| Formula | Case | Functional | Remark | H–C separation at the saddle point for the bond that forms [angstrom] | Al–O separation at the saddle point for the bond that forms [angstrom] | O–H separation at the saddle point for the bond that breaks [angstrom] | Al–C separation at the saddle point for the bond that breaks [angstrom] | Lower bound on the magnitude of the imaginary vibrational frequency at the transition state [1/cm] | ZPE contribution to the energy of the transition state measured from the separated reactants [eV] |
|---|---|---|---|---|---|---|---|---|---|
| methylated amorphous SiO2 as a model for SiOCH, with 2.8 Si–CH3 nm⁻² and 1.4 OH nm⁻² | reaction O-H* + Al(iBu)3 → O-Al(iBu)2* + isobutane (Al(iBu)3 = triisobutylaluminium), 1.45 nm² cell | r2SCAN+rVV10 | one patch of a glass that a learned potential made; the slab may have a lower form | 1.60 | 1.91 | 1.11 | 2.09 | 790 | -0.05 |